Calculated properties

Co (0001), bare, reaction C6H17N2Si* + H2 → SiMe2(NMe2)2 + H* at a full inhibitor layer of bis(dimethylamino)dimethylsilane (bound by SiMe2(NMe2)2 → SiC6H17N2* + ½ H2; 0.7 per nm²), 1.47 nm² supercell, gas pressure 10 Pa by transition-state theory on optB88-vdW//r2SCAN+rVV10 (remark: r2SCAN+rVV10 missed its lab check on layers' densities and losses; a higher saddle may lie on the way; includes a rearrangement of the surface) → Arrhenius activation energy of the surface reaction starting from the adsorbed state at 250 °C 0.38 eV, log10[k(250 °C)/s⁻¹] for the adsorbed precursor state reacting 11.7
3C-carborundum [F-43m], tungsten in an interstitial position by r2SCAN with HSE06 band edges (remark: a lower state may be missing) → most positive stable charge 4 e, q_min (lowest stable charge state) 0.00 e
zinc-blende Si0.5Ge0.5, fluorine in an interstitial position neighboring hydrogen in an interstitial position, ordered phase of the alloy, minimum-energy defect configuration at each q by DD-r2SCAN (remark: not checked against measurements) → V_rel (q = 0) 17.3 Å^3, strain derivative of the formation energy in charge state 0 under tensile biaxial strain in the (001) plane -122 meV/%, strain derivative of the defect formation energy for uniaxial stress along [110] (tensile strain positive), charge state 0, minimum over defect orientations -68 meV/%, rate of change of the formation energy with uniaxial-stress tensile strain along [110], q = 0, highest value over orientations -49 meV/%
aqueous cleavage of the Si-O bond of Si(OH)3-OH by two HF, with 3 extra water molecules treated explicitly, 1 mol L⁻¹ preassembled etchant, via an associative pathway by LC-ωPBE-D3(BJ)/SMD//B3LYP-D4 (remark: this method missed its lab check) → relative Gibbs energy of the pre-reactive complex (25 °C, separated reactants as zero) 27.2 kJ mol⁻¹, activation free energy ΔG‡ from the isolated reactants to TS1 at 25 °C (H transfer with formation of the Si-F bond) 60.2 kJ mol⁻¹, G(first intermediate, adduct) − G(separated reactants) at 25 °C 34.8 kJ mol⁻¹, Gibbs free energy change from the isolated reactants to the second transition state (involving 3 H transfers) at 25 °C 38.0 kJ mol⁻¹, Gibbs energy ΔG of the 2nd intermediate (addition complex) relative to the infinitely separated reactants at 25 °C 25.7 kJ mol⁻¹, G_rel of the 3rd TS (Si-O bond-breaking step, T = 25 °C, zero at isolated reactants) 35.1 kJ mol⁻¹
CO2_ads on rhodium (211) by rev-vdW-DF2 → d(O_ads–Rh_surf), shortest 2.10 Å, d(C_ads–Rh_surf), shortest 2.17 Å, maximum O–C bond distance in the adsorbate 1.35 Å
H interstitial in amorphous In-Ga-Zn-O (In:Ga:Zn = 3:1:1), O-site average, local bonding environment 1 In/1 Ga/1 Zn by DFT-r2SCAN (remark: a learned potential made the glass; not checked against measurements) → energy relative to the mean O site, charge state +1 -0.19 eV
aqueous reaction Si(NH2)3-NHSi(OH)3 + HF + H3O⁺ (Si–N cleavage, silicon nitride cluster model), with 3 extra water molecules treated explicitly, 1 mol L⁻¹ preassembled etchant, via an associative pathway by r2SCAN-D4/SMD//B3LYP-D4 (remark: this method missed its lab check; probably overstates the barrier, as another protonated group would leave first; another path, with a much lower barrier, may be taken instead; ωB97M-V's Si-N barriers are far below those from measured etch rates) → Gibbs energy of activation at 25 °C taken as the largest increase from the reactants or any preceding minimum 61.8 kJ mol⁻¹, lg(k/s⁻¹) per bond from Eyring theory at 25 °C and c(preassociated etchant) = 1 mol/L 2.0
RuO3(OH)* + H* → RuO3* + H2O* step on the (10-15) surface of Ru by optB88-vdW//rev-vdW-DF2 (remark: this method puts whole depositions too far uphill) → energy of reaction with all species adsorbed separately 0.20 eV
polar orthorhombic (Pca21) HfO2 with Y on 6.25% of the cation sites and Nb on 6.25% of the cation sites, stress-free, one quasi-random Hf28Y2Nb2O64 cell by r2SCAN+rVV10 (remark: not checked against measurements) → B_VRH 220 GPa, Hill shear modulus, GH 116 GPa
amorphous InGaZnO4 with a surface OH concentration of 6.9 per nm², reaction O-Sn(iPr)(NMe2)2* + H2O → O-Sn(iPr)(NMe2)(OH)* + HNMe2 (co-reactant's ligand exchange; following O-H* + Sn(iPr)(NMe2)3 → O-Sn(iPr)(NMe2)2* + HNMe2; the grafted Sn is bonded to two O of the surface), periodic surface cell, 1.16 nm² by transition-state theory on rev-vdW-DF2//r2SCAN+rVV10 (remark: r2SCAN+rVV10 missed its lab check on barriers; one patch of a glass that a learned potential made) → log10 of the surface reaction rate constant in s⁻¹, starting from the adsorbed state, at 300 °C 7.9, log10 of the surface reaction rate constant in s⁻¹, starting from the adsorbed state, at 400 °C 8.7
the gas-phase dissociative ionization e⁻ + MoOF4 → MoOF3⁺ + F + 2 e⁻ by PBE0-D3(BJ)//ωB97X-D3(BJ) (remark: not checked against measurements) → minimum energy thermochemically required for the reaction at 0 K 13.41 eV
Cu (111), bare, reaction [C4H9S]* + Hf(OiPr)4 → OiPr* + [C4H9S]Hf(OiPr)3* (Hf(OiPr)4 = tetraisopropoxohafnium) at a full inhibitor layer of butanethiol (bound by BuSH → C4H9S* + ½ H2; 6.1 per nm²), simulation cell cross-section 1.48 nm² by optB88-vdW//r2SCAN+rVV10 (remark: not checked against measurements; a higher saddle may lie on the way; a surface atom is drawn up, over an unknown barrier; an inhibitor lifts off the surface, over an unknown barrier; an unconfirmed saddle) → ETS − E(separated reactants) 1.47 eV, ΔE‡ (from the adsorbed state) 2.49 eV
amorphous SiO2 with 4.1 OH per nm², reaction O-H* + SiMe2(nOct)(NMe2) → O-SiMe2(nOct)* + HNMe2 (SiMe2(nOct)(NMe2) = (dimethylamino)dimethyl(octyl)silane), 2.90 nm² cell, gas at 10 Pa by transition-state theory on ωB97M-V//r2SCAN+rVV10 (remark: r2SCAN+rVV10 missed its lab check on sticking probabilities; a lower path may exist; no saddle was found; one patch of a glass that a learned potential made; the slab has a lower form) → log10 of the fraction of impinging molecules that react at 250 °C -2.3
gaseous GeClI, name: chloroiodogermylene by r2SCAN-D4//ωB97X-D3(BJ) (remark: not checked against measurements; probably a little low, as the bonds to iodine come out too short) → EA_v 1.48 eV, VDE (anion) 1.86 eV
Ti3B4 [Immm], (100) surface orientation, [010] transport direction, no grain boundaries, purely diffuse surface scattering by r2SCAN + a Boltzmann size-effect model (remark: not checked against measurements; its bulk resistivity comes from a calculation that missed its lab check) → resistivity at 295 K for a film thickness of 5 nm 41.0 μΩ-cm, resistivity at 295 K for a film thickness of 10 nm 29.5 μΩ-cm, resistivity at 295 K for a film thickness of 20 nm 23.1 μΩ-cm
gaseous BH3(NHMe2)⁺, doublet, cation of: (dimethylamine)trihydridoboron by ωB97X-D3(BJ) → vibrational zero-point energy 3.401 eV
gaseous Si(NH3)⁺, cation of: amminesilicon by ωB97M-V//ωB97X-D3(BJ) → 2S+1 (ground state) 2
wurtzite GaN [P63mc], Al on Ga's site next to interstitial N, charge +2, spin 1/2, about C1 symmetry, nucleus: Ga with 4 N at 1.88 to 2.12 Å, 2.62 Å from the atom with the most spin by PBEsol on HSE06 geometries (remark: the isotropic part lacks core polarization) → gallium-69 contact hyperfine constant 62.1 MHz, Ga-69 dipolar hyperfine constant A_dip (A∥ = A_iso + 2A_dip) 13.9 MHz
fluorinated monoclinic HfO2(001), with 7.6 bridging F per nm², etch step *HfF2 + HF(g) → *HfF2-F + H (on 1 O) (HF splitting its H-F bond), 1.06 nm² cell by r2SCAN+rVV10 (remark: not checked against measurements; the surface is metastable, as it has a lower form) → ΔE from the separated reactants to the product -1.67 eV
interstitial F at the Σ5 (310)[001] symmetric tilt grain boundary in L12 Al3Sc, 1.89 solute atoms per nm² by r2SCAN + Landauer transport (remark: this method missed its lab check on pure metals' clean boundaries; may not be converged) → segregation-induced change in GB specific resistance 0.13 fΩ m², areal resistance 1.92 fΩ m², average electron reflection coefficient 52.6 %, specific Landauer conductance (per unit area) 0.2740 ×10¹⁵ S/m²
O-deficient orthorhombic Pca2_1 Hf0.25Zr0.75O2 with uncompensated vacancies on 4.69% of the O sites, fully relaxed, one Zr24Hf8O61 special quasirandom structure (SQS), single-domain, x_1 along the long axis and x_3 along P, with P referenced to fluorite by DFT (LDA) (remark: not checked against measurements) → piezoelectric constant e33 -2.29 C/m2, piezoelectric constant e31 -1.07 C/m2, piezoelectric constant e32 -1.56 C/m2, piezoelectric constant e15 -0.16 C/m2, piezoelectric constant e24 0.73 C/m2
surface dissociation step CH3OH* + * → CH3O* + H* on Al/Co-terminated CoAl(110) by harmonic transition-state theory on RPBE//rev-vdW-DF2 → log10(k1/s⁻¹), forward step, T = 200 °C 7.7, log10(k1/s⁻¹), forward step, T = 300 °C 8.6, log10(k1/s⁻¹), forward step, T = 400 °C 9.2, lg(k_rev/s⁻¹) at 300 °C, site-normalised, unit coverages 1.1, log10 γ at 300 °C, γ = reaction probability per gas-surface collision -6.6
one Cs atom on free-standing pristine monolayer 1T-TiS2 by RPBE on r2SCAN+rVV10 geometries (remark: not checked against measurements) → cross-layer diffusion barrier starting at the landing site 7.32 eV
one V atom on free-standing monolayer 1H-MoS2 with a vacancy of one Mo and all its six S neighbours by r2SCAN+rVV10 (remark: this method missed its lab check; the empty opening is metastable; a lower state that displaces an atom of the sheet isn't counted) → maximum binding energy over all sites, relative to the free atom (positive = bound) 6.24 eV, energy of the V atom at its global minimum site, bulk V as reference -1.33 eV, energy relative to an adatom on the pristine sheet at its deepest site -3.80 eV
the gas-phase reaction Ru3(CO)12 → 3 Ru(CO)4 by PBE0-D3(BJ) (remark: not checked against measurements) → ΔH_diss at 298 K 367.8 kJ mol⁻¹, molar reaction entropy at 298 K, 1 bar 423 J/(mol K)
gaseous BCl3(NH3), name: amminetrichloroboron by ωB97M-V without VV10//ωB97X-D3(BJ) → μ_tot 5.98 D
Ga2O3 in the amorphous phase, Ga atom (neighbours O at 1.85, 1.85, 1.88 and 1.90 Å; nearest metal Ga at 2.95 Å; 4.99 Å from the defect) at an O vacancy (charge +1; the missing O was bonded to 3 Ga; nearest metals Ga at 1.7 Å, Ga at 2.1 Å, Ga at 2.4 Å, Ga at 3.2 Å and Ga at 3.4 Å) by LAK on r2SCAN geometries (remark: not checked against measurements; a learned potential made the glass; the isotropic part lacks core polarization; this form is never the stable one in HSE06) → ⁶⁹Ga isotropic hyperfine coupling constant 104 MHz, ⁶⁹Ga hyperfine tensor eigenvalue closest to zero 101 MHz, ⁶⁹Ga hyperfine tensor eigenvalue of second-largest magnitude 101 MHz, principal value of A(⁶⁹Ga) with the largest magnitude 110 MHz
single Sb atom on freestanding graphene with a V3 defect by RPBE on r2SCAN+rVV10 geometries (remark: the same calculation in r2SCAN+rVV10 missed its lab check) → maximum binding energy over all sites, relative to the free atom (positive = bound) 4.12 eV, penetration transition-state energy vs. free atom -1.77 eV, energy relative to an adatom on the pristine sheet at its deepest site -4.20 eV, energy relative to an adatom on the pristine sheet at the transition state for passing through -1.86 eV
the second intermediate in the aqueous cleavage of the Ge-O bond of Ge(OH)F2-OGe(OH)3 (a cluster model of GeO2) by F⁻, 3 further explicit waters, etchant at 1 mol/L, associative path; at this point: adduct by B3LYP-D4/C-PCM → interatomic distance r(Ge-O) for the bond to the departing group 1.840 Å
(31-40)[0001] Σ13 symmetric tilt GB in AlB2-structured TiB2 by RPBE (remark: not checked against measurements) → interfacial energy of the grain boundary 2.651 J/m^2
one added water molecule (whole or as two hydroxyls) in amorphous In-Ga oxide (In:Ga = 1:2), at a site beside a void where it rests at charge 0 as two hydroxyls, with O bonded to In at 2.20 Å, In at 2.42 Å, In at 2.51 Å, and O bonded to Ga at 1.94 Å, Ga at 2.00 Å by DD-PBE0 (remark: a learned potential made the glass; not checked against measurements, and a related check on crystals missed; one site in one model) → energy of two hydroxyls relative to the intact molecule -0.15 eV
CF2 on free-standing monolayer MoS2 with 1/16 of the top-layer S atoms removed, 0.72 intact molecules per nm² by r2SCAN+rVV10 → adsorbate net charge from Bader analysis -0.76 e, adsorption-induced vacuum level shift 0.03 eV